DFT results

KScO2 (space group R-3m, no. 166) by r²SCAN => mass per unit volume 3.53 g/cm^3, signed distance to the hull of all other phases (positive above) -108 meV per atom, cohesive energy per atom 5.66 eV per atom; vs experiment: density 3.46 g/cm³ (α-NaFeO2 type, powder)
Sr2BiF (space group P21/c, no. 14) by r²SCAN => mass per unit volume 5.35 g/cm^3, signed distance to the hull of all other phases (positive above) 17 meV per atom, cohesive energy per atom 3.98 eV per atom